Calculated properties

Within vdW-DF3-opt1, a neutral Ga vacancy (4-fold site) in Ca2Ir4Ga3Al (P-4m2) (30-atom cell, from the pure elements) (remark: doubtful: it includes the strain energy of another functional's geometry) is found to have a defect formation enthalpy ΔH$_f$ of 2.2 eV.
Within hybrid DFT (HSE06), the Ni$_3$Si$_4$ (11$\bar{2}$0) surface (R$\bar{3}$m) (7.2 Å thin film) is found to have a computed electronic band gap of 0.0 eV.
Within DFT-PBEsol, Mo$_4$W$_5$Ir$_3$Pt$_3$Al$_9$ (P1) is found to have a mean atomic volume of 15 Å³/atom.
Within DFT-PBEsol, IrPtSi (F-43m) is found to have a formation energy of -0.7 eV atom⁻¹.